Calculated properties

We ran r²SCAN on a Fe_{i} center in alpha-quartz GeO2 (P3_121) (lowest-energy state along the hop path) (remark: a rival form or path lies close; not checked against measurements) and found that its V_rel (q = +2, EF = VBM) is 3.3 Å3 and its relaxation volume in charge state +2 with the Fermi level at the conduction band minimum is 16.7 Å3.

We ran HSE on a nearest-neighbor Mg_{Al}–Si_{Al} pair in rhombohedral perovskite LaAlO3 (ground-state configuration in each charge state) (remark: rough, as the host's stress is far from linear; not checked against measurements) and found that its V_rel (q = +1, EF = VBM) is 3.1 Å3 and its relaxation volume in charge state +1 with the Fermi level at the conduction band minimum is 1.6 Å3.

When a nearest-neighbor C_{As}–Ga_{As} pair in cubic GaAs (ground-state configuration in each charge state) is calculated with HSE (remark: the spin is unsure), the defect relaxation volume for q = 0 is -17.6 Å3, the (dE_f/dε_∥)_min over orientations, (001) biaxial strain, tension positive, q = 0 is 66 meV/%, the largest (most positive or least negative) strain derivative of the formation energy among defect orientations, (001) biaxial tension, q = 0 is 122 meV/%, the lowest slope of formation energy vs. tensile strain among defect orientations, uniaxial stress along [110], charge 0 is 3 meV/% and the dE_f/dε for uniaxial stress ∥ [110] (ε > 0 in tension, q = 0, max. over orientations) is 79 meV/%.

We ran DD-r2SCAN on Na on Ca's site next to Na on Ca's site in CaF2 (Fm-3m) (in its lowest form at each charge) (remark: the spin is unsure; not checked against measurements) and found that its V_rel (q = +1, EF = VBM) is 6.2 Å3 and its relaxation volume in charge state +1 with the Fermi level at the conduction band minimum is 17.5 Å3.

When Be on B's site next to Be on B's site in BN (F-43m) (in its lowest form at each charge) is calculated with DD-r2SCAN (remark: the spin is unsure; not checked against measurements), the defect relaxation volume for q = 0 is 5.5 Å3, the (dE_f/dε_∥)_min over orientations, (001) biaxial strain, tension positive, q = 0 is -249 meV/%, the largest (most positive or least negative) strain derivative of the formation energy among defect orientations, (001) biaxial tension, q = 0 is -163 meV/%, the lowest slope of formation energy vs. tensile strain among defect orientations, uniaxial stress along [110], charge 0 is -145 meV/% and the dE_f/dε for uniaxial stress ∥ [110] (ε > 0 in tension, q = 0, max. over orientations) is -16 meV/%.

When phosphorus on the silicon site adjacent to vanadium on the silicon site in 4H-SiC (P6_3mc) (ground-state configuration in each charge state) is calculated with r²SCAN (remark: not checked against measurements), the defect relaxation volume for q = 0 is 3.2 Å3, the biaxial strain coefficient of the formation energy, (001) plane, tensile strain positive, charge state q = 0 is -121 meV/%, the lowest slope of formation energy vs. tensile strain among defect orientations, uniaxial stress along [100], charge 0 is -64 meV/% and the dE_f/dε for uniaxial stress ∥ [100] (ε > 0 in tension, q = 0, max. over orientations) is -37 meV/%.

We ran r²SCAN on a nearest-neighbor Ca_{Al}–H_{i} pair in wurtzite AlN (ground-state configuration in each charge state) (remark: not checked against measurements) and found that its V_rel (q = +1, EF = VBM) is 14.1 Å3, its relaxation volume in charge state +1 with the Fermi level at the conduction band minimum is 20.8 Å3, its strain derivative of the defect formation energy, dE_f/dε, for biaxial tension in the (001) plane, q = +1, EF at the VBM is -206 meV/%, its lowest slope of formation energy vs. tensile strain among defect orientations, uniaxial stress along [100], charge +1, Fermi level at the valence band maximum is -74 meV/% and its strain coefficient of the formation energy (tension positive) for uniaxial loading along [100] with free lateral relaxation, most positive over orientations, charge +1, Fermi level at EV is -73 meV/%.

When a nearest-neighbor Ge_{Zr}–Vac_{Zr} pair in rock-salt ZrN (lowest-energy state along the hop path) is calculated with GGA-PBEsol (remark: a rival form or path lies close; not checked against measurements), the relaxation volume is -2.1 Å3.

When a nearest-neighbor In_{Ga}–Vac_{N} pair in wurtzite GaN (ground-state configuration in each charge state) is calculated with HSE (remark: not checked against measurements), the V_rel (q = +2, EF = VBM) is 10.8 Å3, the relaxation volume in charge state +2 with the Fermi level at the conduction band minimum is 23.0 Å3, the strain derivative of the defect formation energy, dE_f/dε, for biaxial tension in the (001) plane, q = +2, EF at the VBM is -240 meV/%, the lowest slope of formation energy vs. tensile strain among defect orientations, uniaxial stress along [100], charge +2, Fermi level at the valence band maximum is -107 meV/% and the strain coefficient of the formation energy (tension positive) for uniaxial loading along [100] with free lateral relaxation, most positive over orientations, charge +2, Fermi level at EV is -69 meV/%.

When Fe on C's site in C (Fd-3m) (in its lowest form at each charge) is calculated with DD-r2SCAN, the defect relaxation volume for q = 0 is 7.8 Å3, the biaxial strain coefficient of the formation energy, (001) plane, tensile strain positive, charge state q = 0 is -407 meV/% and the strain derivative of the defect formation energy under uniaxial tension along [110], charge state 0 is -201 meV/%.

When a nearest-neighbor N_{O}–Ta_{Hf} pair in monoclinic HfO2 (ground-state configuration in each charge state) is calculated with HSE (remark: not checked against measurements), the defect relaxation volume for q = 0 is -2.4 Å3, the biaxial strain coefficient of the formation energy, (001) plane, tensile strain positive, charge state q = 0 is 62 meV/% and the strain derivative of the defect formation energy under uniaxial tension along [100], charge state 0 is 16 meV/%.

When a nearest-neighbor Hf_{Sc}–Vac_{Sc} pair in cubic Sc2O3 (Ia-3) (lowest-energy state along the hop path) is calculated with GGA-PBEsol (remark: not checked against measurements), the V_rel (q = -2, EF = VBM) is 8.0 Å3 and the relaxation volume in charge state -2 with the Fermi level at the conduction band minimum is 6.0 Å3.

We ran GGA-PBEsol on a nearest-neighbor C_{O}–Vac_{O} pair in HfSiO4 (I4_1/amd) (lowest-energy state along the hop path) (remark: a rival form or path lies close; not checked against measurements) and found that its V_rel (q = -2, EF = VBM) is 4.7 Å3 and its relaxation volume in charge state -2 with the Fermi level at the conduction band minimum is -2.6 Å3.

We ran r²SCAN on Na on Zn's site next to interstitial Li in wurtzite ZnO (P63mc) (in its lowest form at each charge) (remark: not checked against measurements) and found that its defect relaxation volume for q = 0 is 8.9 Å3, its biaxial strain coefficient of the formation energy, (001) plane, tensile strain positive, charge state q = 0 is -80 meV/% and its strain derivative of the defect formation energy under uniaxial tension along [100], charge state 0 is -21 meV/%.

We ran GGA-PBEsol on a K_{i} center in zircon (ZrSiO4) (lowest-energy state along the hop path) (remark: not checked against measurements) and found that its V_rel (q = +1, EF = VBM) is 14.8 Å3 and its relaxation volume in charge state +1 with the Fermi level at the conduction band minimum is 19.0 Å3.

We ran DD-r2SCAN on a nearest-neighbor Si_{Sb}–Vac_{Sb} pair in GaSb-I (ground-state configuration in each charge state) (remark: not checked against measurements) and found that its defect relaxation volume for q = 0 is -28.6 Å3, its (dE_f/dε_∥)_min over orientations, (001) biaxial strain, tension positive, q = 0 is 79 meV/%, its largest (most positive or least negative) strain derivative of the formation energy among defect orientations, (001) biaxial tension, q = 0 is 175 meV/%, its lowest slope of formation energy vs. tensile strain among defect orientations, uniaxial stress along [110], charge 0 is 24 meV/% and its dE_f/dε for uniaxial stress ∥ [110] (ε > 0 in tension, q = 0, max. over orientations) is 147 meV/%.

We ran RPBE on S on N's site next to a vacancy of N in θ-TaN (P-6m2) (in the lowest form on its migration path) (remark: a rival form or path lies close; not checked against measurements) and found that its relaxation volume is 9.6 Å3.

When a nearest-neighbor C_{O}–Vac_{O} pair in theta-Al2O3 (C2/m) (lowest-energy state along the hop path) is calculated with r²SCAN (remark: depends on the cell's size; not checked against measurements), the defect relaxation volume for q = 0 is 3.0 Å3.

When a nearest-neighbor W_{Hf}–Y_{Hf} pair in HfZrO4 (Pc) (ordered alloy, lowest-energy configuration for each charge state) is calculated with HSE (remark: not checked against measurements), the V_rel (q = -1, EF = VBM) is 4.5 Å3 and the relaxation volume in charge state -1 with the Fermi level at the conduction band minimum is 2.8 Å3.

We ran DD-r2SCAN on S on O's site next to interstitial Ga in β-Ga2O3 (C2/m) (in its lowest form at each charge) (remark: not checked against measurements) and found that its V_rel (q = +1, EF = VBM) is 32.0 Å3, its relaxation volume in charge state +1 with the Fermi level at the conduction band minimum is 39.2 Å3, its strain derivative of the defect formation energy, dE_f/dε, for biaxial tension in the (001) plane, q = +1, EF at the VBM is -420 meV/% and its slope of defect formation energy vs. tensile strain, uniaxial stress along [100], charge +1, Fermi level at the valence band edge is -78 meV/%.

When the Hf-on-Si substitutional defect at the (0001)-plane I3 (T2) SF in Si (P6_3/mmc) (in the q = 0 charge state) is calculated with r2SCAN (VASP), the relaxation volume far from the fault is 4.9 Å3.

We ran GGA-PBEsol on a Si_{i} center in cubic Y2O3 (Ia-3) (lowest-energy state along the hop path) (remark: a rival form or path lies close; not checked against measurements) and found that its defect relaxation volume for q = 0 is 15.7 Å3.

We ran r²SCAN on a nearest-neighbor Mg_{Zr}–Mg_{Zr} pair in monoclinic ZrO2 (ground-state configuration in each charge state) (remark: not checked against measurements) and found that its V_rel (q = -2, EF = VBM) is 0.6 Å3, its relaxation volume in charge state -2 with the Fermi level at the conduction band minimum is 0.4 Å3, its strain derivative of the defect formation energy, dE_f/dε, for biaxial tension in the (001) plane, q = -2, EF at the VBM is -15 meV/% and its slope of defect formation energy vs. tensile strain, uniaxial stress along [100], charge -2, Fermi level at the valence band edge is -95 meV/%.

When a Pt_{Ga} center in CuAu-I ordered InGaAs2 (ordered alloy, lowest-energy configuration for each charge state) is calculated with HSE (remark: the spin is unsure; not checked against measurements), the V_rel (q = +1, EF = VBM) is -2.1 Å3, the relaxation volume in charge state +1 with the Fermi level at the conduction band minimum is 14.5 Å3, the strain derivative of the defect formation energy, dE_f/dε, for biaxial tension in the (001) plane, q = +1, EF at the VBM is -89 meV/%, the formation energy change per unit tensile strain under uniaxial stress along [100] (tetragonal axes), lowest value over orientations, q = +1, EF at the valence band maximum is -106 meV/% and the upper limit over orientations of the formation energy vs. tensile strain slope, [100] uniaxial stress in the tetragonal setting, charge +1, Fermi energy at the valence band edge is 18 meV/%.

When a Cd_{Ga} center in cubic GaP (ground-state configuration in each charge state) is calculated with HSE (remark: not checked against measurements), the V_rel (q = -1, EF = VBM) is 8.8 Å3, the relaxation volume in charge state -1 with the Fermi level at the conduction band minimum is 12.0 Å3, the strain derivative of the defect formation energy, dE_f/dε, for biaxial tension in the (001) plane, q = -1, EF at the VBM is -55 meV/% and the slope of defect formation energy vs. tensile strain, uniaxial stress along [110], charge -1, Fermi level at the valence band edge is -27 meV/%.

We ran DD-r2SCAN on Li on Mg's site next to Sc on Mg's site in MgO (Fm-3m) (in its lowest form at each charge) (remark: not checked against measurements) and found that its V_rel (q = +1, EF = VBM) is 5.3 Å3 and its relaxation volume in charge state +1 with the Fermi level at the conduction band minimum is 15.6 Å3.

When Nb migration by the vacancy mechanism in NbSi2 (P6222) (self-diffusion) is calculated with r²SCAN, the ground-state relaxation volume is -4.5 Å3 and the transition-state relaxation volume is 4.7 Å3.

When an Ir_{Sn} center in rutile SnO2 (ground-state configuration in each charge state) is calculated with DD-r2SCAN (remark: not checked against measurements), the defect relaxation volume for q = 0 is -3.6 Å3.

We ran r²SCAN on one added atom of zirconium in ZrSi (Cmcm) (Si-site kick-out, with the displaced Si kept in the cell) and found that its relaxation volume V_rel calculated with a supercell of 192 lattice sites is 34.5 Å3, its nearest defect atom–Si distance is 2.49 Å and its Bader net charge of the zirconium atom forming the defect is 0.65 e.

We ran GGA-PBEsol on a nearest-neighbor Be_{Zn}–Vac_{Zn} pair in cubic ZnS (lowest-energy state along the hop path) (remark: not checked against measurements) and found that its V_rel (q = -2, EF = VBM) is -21.6 Å3 and its relaxation volume in charge state -2 with the Fermi level at the conduction band minimum is -39.1 Å3.

When Ar trapped at a vacancy of Ta in TaC (Fm-3m) (Ar next to 6 C and 12 Ta) is calculated with r²SCAN (remark: rough, from a coarse k-mesh), the relaxation volume is 8.8 Å3.

When a nearest-neighbor Al_{Si}–Al_{Si} pair in beta-Si3N4 (ground-state configuration in each charge state) is calculated with HSE (remark: not checked against measurements), the V_rel (q = -1, EF = VBM) is 9.5 Å3 and the relaxation volume in charge state -1 with the Fermi level at the conduction band minimum is 7.3 Å3.